Within PBE+SOC, the sodium copper chloride NaCuCl2 [No. 156] is found to have a formation enthalpy of -1.06 eV per atom. CsGeClI2 [Pmmm] was studied in PBE, where its theoretical minimum vertical band gap equals 2.010 eV.